- triclinic C₁₀H₁₄MgN₄O₈ (P1̄, No. 2): r2SCAN+rVV10 computed smallest direct gap 3.516 eV